Calculated properties

Crystal  Space group  Case  Functional  Result
(11-20) LaAlH6 surface  R-3m  -  DFT-r2SCAN  specific surface energy 0.52 J m-2
La2MgIn3  Fmmm  -  r²SCAN+rVV10  enthalpy of formation -0.59 eV per atom
(001) MnTiSe4 surface  P2/m  -  r²SCAN+rVV10  work function 5.54 eV
Sc4MgAg3  Pmmm  -  DFT-r2SCAN  density 5.32 g/cm^3; energy relative to competing phases 10 meV/atom; cohesive energy per atom 3.51 eV per atom; density of states at the Fermi level 0.79 per eV per atom
(40-1) Mn3Pd7 surface  C2/m  -  DFT-r2SCAN  specific surface energy 1.77 J m-2
SrCeN2  R-3m  -  r²SCAN+rVV10  elastic shear modulus 66 GPa; Young modulus 169 GPa
Rh5Pt2  C2/m  -  DFT-r2SCAN  enthalpy of formation -0.02 eV per atom
Ba17PbCr12S36  C2  -  DFT-HSE06  theoretical E_g 2.01 eV
Ti5VRh6  Immm  -  DFT (LDA)  theoretical E_g 0.00 eV
(100) MgMnTe2 surface  P-4m2  -  r²SCAN+rVV10  specific surface energy 0.50 J m-2
(100) ordered Hf0.5Ti0.5Ge2 surface  Amm2  -  DFT-r2SCAN  specific surface energy 1.18 J m-2
(001) ordered Ba0.5Sr0.5TiO3 surface  I4mm  -  DFT-r2SCAN  specific surface energy 1.15 J m-2
Co16InSi15  Fm-3m  -  DFT-r2SCAN  density 7.09 g/cm^3; energy relative to competing phases 174 meV/atom; cohesive energy per atom 4.90 eV per atom; density of states at the Fermi level 0.17 per eV per atom
Li3Ag3Sn  R3m  -  r²SCAN+rVV10  theoretical E_g 0.00 eV
Hf3AlN  Cmcm  (001) surface  r²SCAN+rVV10  specific surface energy 2.34 J m-2
BaLa2Te4  I-42d  -  r²SCAN+rVV10  volume 34.3 Å³ per atom
Nb5GaC2  Immm  -  DFT-r2SCAN  enthalpy of formation -0.38 eV per atom
Ca2Ge (dicalcium germanide)  Fm-3m  (111) slab  r²SCAN+rVV10  specific surface energy 0.62 J m-2
Pd8Sb3  R-3c  -  DFT-r2SCAN  mean energy for a set of vacant lattice sites 0.80 eV
ordered CuIn0.5Al0.5S2  I-4  -  r²SCAN+rVV10  density 4.22 g/cm^3; energy relative to competing phases 4 meV/atom; cohesive energy per atom 4.17 eV per atom
(131) LaYbSe3 surface  Cmcm  -  r²SCAN+rVV10  work function 4.92 eV
Ba3GeO5  P4/ncc  -  DFT-r2SCAN  enthalpy of formation -2.74 eV per atom
CaInBr3  Cmcm  gap: G0W0  G0W0@r²SCAN  theoretical minimum direct G0W0 band gap without excitonic effects 5.23 eV
Rb2SiF6 (rubidium silicofluoride)  Fm-3m  -  r²SCAN+rVV10  CB to CB+1 separation ΔE at the CBM k-point 2.37 eV; smallest separation ΔE_min to the next band for near-edge hole states 0.00 eV; hole effective mass in the lightest direction 16.62 m_e; highest hole effective mass in any crystal direction 16.62 m_e; magnitude of the exchange splitting of the valence band edge 0.00 eV; energy separation to the next band at the valence band maximum 0.00 eV
(10-10) Sc5Pb3 surface  P63/mcm  -  DFT-r2SCAN  specific surface energy 1.14 J m-2
Ti6CN2  C2/m  -  DFT-r2SCAN  theoretical E_g 0.00 eV
KScO2  R-3m  -  r²SCAN+rVV10  Debye-averaged speed of sound 4.93 km s⁻¹; maximum sound velocity over all directions 8.28 km s⁻¹; minimum acoustic velocity v_min over all propagation directions 3.75 km s⁻¹; Z_ac (polycrystalline) 27.3 MRayl; Cahill's glass limit of the phonon thermal conductivity at room temperature 1.28 W/mK
CuIn3Se5  C2221  -  DFT-HSE06  volume 27.5 Å³ per atom
MgZn26S27  F-43m  -  r²SCANh  enthalpy of formation -1.05 eV per atom
Zr2Co2Ga  Immm  -  DFT-r2SCAN  magnetization M 0.31 μB/atom
SrO2 (strontium dioxide)  Pnma  -  DFT-HSE06  theoretical E_g 4.58 eV
Ba7La16Cu4Pt4VO40  P1  -  DFT-HSE06  volume 15.5 Å³ per atom